DFT results

1. Zr2Ge [P4/nmm], (100) surface, 9.8 Å film: BEEF-vdW workfunction 3.82 eV